Calculations on monoclinic RbSbS₂ [Cc, no. 9] with DD-r2SCANH with spin-orbit coupling yield a theoretical band gap E_g of 3.40 eV.
With r2SCAN+rVV10, we obtain for rhombohedral LiHfZrRh₂CuSn₂ [R3m, no. 160] (temperature: 300) a κ_L along the highest-κ direction at 300 K (r2SCAN, BTE) of 2.17 W/(m K), an average LTC at 300 K excluding isotope scattering, from r2SCAN Boltzmann transport calculations of 2.04 W/(m K), a four-phonon contribution to the total scattering rate of heat-carrying phonons at 300 K (BTE, r2SCAN) of 17.6 %, a phonon mean free path at 50% cumulative lattice thermal conductivity at 300 K (BTE, r2SCAN) of 16.6 nm, a lattice thermal conductivity along the a axis at 300 K from the Boltzmann transport equation with r2SCAN of 1.96 W/(m K) and a component of the lattice thermal conductivity tensor along b at 300 K (DFT-r2SCAN, BTE) of 1.96 W/(m K).